First-principles data

cubic LaH2; hybrid DFT (HSE06); DOS near E_F (about ±0.2 eV) 0.247 states/eV per atom; Fermi-surface average of v_F 6.515 10⁵ m/s
Mg3Cu4Al (space group P4/mmm); BLYP; DOS near E_F (about ±0.2 eV) 0.269 states/eV per atom
Mg2PdAg (space group Fm-3m); MACE-MPA-0 (machine-learned potential); formation energy from the elements -0.49 eV/atom
CrPdNi4 (space group F-43m), on the lattice of WPdNi4; AM05; net magnetization 0.30 μ_B/atom